Computed values

monoclinic double perovskite WCoSr₂O₆ / r2SCAN+U / elastic stiffness C11 242 GPa / elastic stiffness C12 95.4 GPa / elastic stiffness C13 124 GPa / elastic stiffness C22 235 GPa / elastic stiffness C23 102 GPa / elastic stiffness C33 222 GPa
HgCu₂GeTe₃S in Cm / r2SCAN+rVV10 / elastic stiffness C46 -1.0 GPa
Ga₂SrBaGe₂ in P-3m1 / r2SCAN meta-GGA / elastic stiffness C11 115 GPa / elastic stiffness C12 21.2 GPa / elastic stiffness C13 22.1 GPa / elastic stiffness C33 78.1 GPa / elastic stiffness C44 37.7 GPa / elastic stiffness C14 -8.4 GPa
GaCoDy in Pnma / r2SCAN meta-GGA / elastic stiffness C11 137 GPa / elastic stiffness C12 41.3 GPa / elastic stiffness C13 52.8 GPa / elastic stiffness C22 178 GPa / elastic stiffness C23 62.2 GPa / elastic stiffness C33 115 GPa
La₂Li₂Si₃ in Cmcm / r2SCAN meta-GGA / elastic stiffness C11 128 GPa / elastic stiffness C12 34.8 GPa / elastic stiffness C13 44.7 GPa / elastic stiffness C22 145 GPa / elastic stiffness C23 24.9 GPa / elastic stiffness C33 112 GPa
Al₄Ga₂La₃ in C2/m / r2SCAN meta-GGA / elastic stiffness C11 128 GPa / elastic stiffness C12 35.8 GPa / elastic stiffness C13 26.4 GPa / elastic stiffness C22 156 GPa / elastic stiffness C23 36.2 GPa / elastic stiffness C33 139 GPa
C₂₄H₃₂CuN₄O₆ in P-1 / r2SCAN+rVV10 / elastic stiffness C11 25.1 GPa / elastic stiffness C12 11.7 GPa / elastic stiffness C13 9.6 GPa / elastic stiffness C22 46.6 GPa / elastic stiffness C23 13.1 GPa / elastic stiffness C33 19.8 GPa
CoBi₂SbO₈ in Cmmm / r2SCAN+U / elastic stiffness C11 300 GPa / elastic stiffness C12 15.3 GPa / elastic stiffness C13 153 GPa / elastic stiffness C22 360 GPa / elastic stiffness C23 88.7 GPa / elastic stiffness C33 313 GPa